First-principles data

When the reaction N-GaEt2* + NH3 + NH3 → N-GaEt(NH2)* + C2H6 + NH3 (co-reactant's ligand exchange; following N-H* + GaEt3 → N-GaEt2* + C2H6; the grafted Ga is bonded to one N and one NH2 of the surface) on β-Si3N4(0001) with 6.0 NH2 and 6.0 NH per nm² (1.50 nm² cell) is calculated with transition-state theory on HSE06-D3(BJ)//r2SCAN+rVV10 (remark: r2SCAN+rVV10 missed its lab check on barriers), the log10 of the rate constant of crossing the barrier in s⁻¹ (from the adsorbed state, 100 °C) is -12.4, the log10 of the rate constant of crossing the barrier in s⁻¹ (from the adsorbed state, 200 °C) is -7.5, the log10 of the rate constant of crossing the barrier in s⁻¹ (from the adsorbed state, 300 °C) is -4.4 and the log10 of the rate constant of crossing the barrier in s⁻¹ (from the adsorbed state, 400 °C) is -2.2.

When the reaction O-H* + O-SiHMe2* → (O)2SiMe2* + H2 (later ligand exchange; following O-H* + SiH2Me2 → O-SiHMe2* + H2; the grafted Si is bonded to one O of the surface) on amorphous SiO2 surface bearing 4.1 OH groups per nm² (lateral cell area of 1.45 nm²) is calculated with transition-state theory on ωB97M-V//r2SCAN+rVV10 with a CCSD(T) cluster correction (remark: r2SCAN+rVV10 missed its lab check on barriers; one patch of a glass that a learned potential made), the log10 of the rate constant of crossing the barrier in s⁻¹ (100 °C) is -11.9, the log10 of the rate constant of crossing the barrier in s⁻¹ (200 °C) is -7.0, the log10 of the rate constant of crossing the barrier in s⁻¹ (300 °C) is -3.9 and the log10 of the rate constant of crossing the barrier in s⁻¹ (400 °C) is -1.7.

When the reaction SiH2Cl* + H* → SiH2* + HCl(g) (elimination from an adsorbed fragment; the group's Cl leaves with the other site's H) at the two atoms of one dimer (Ge-SiH2Cl and Ge-H) on otherwise H-covered Ge(001)-2×1 (2.56 nm² cell) is calculated with transition-state theory on HSE06-D3(BJ)//r2SCAN+rVV10 (remark: not checked against measurements; a lower path may exist), the log10 of the rate constant of crossing the barrier in s⁻¹ (from the start of the path, 300 °C) is -9.5, the log10 of the rate constant of crossing the barrier in s⁻¹ (from the start of the path, 400 °C) is -6.1 and the log10 of the rate constant of crossing the barrier in s⁻¹ (from the start of the path, 500 °C) is -3.5.

We ran transition-state theory on r2SCAN+rVV10 on the reaction Si-H* + Ga(NMe2)3 → Si-Ga(NMe2)2* + HNMe2 (ligand exchange on a hydrogen-ended surface) on Si(100)-(2×1), with one H on each dimer atom (1.18 nm² cell) (remark: not checked against measurements) and found that its log10 of the rate constant of crossing the barrier in s⁻¹ (from the adsorbed state, 100 °C) is 4.3, its log10 of the rate constant of crossing the barrier in s⁻¹ (from the adsorbed state, 200 °C) is 6.1, its log10 of the rate constant of crossing the barrier in s⁻¹ (from the adsorbed state, 300 °C) is 7.4 and its log10 of the rate constant of crossing the barrier in s⁻¹ (from the adsorbed state, 400 °C) is 8.2.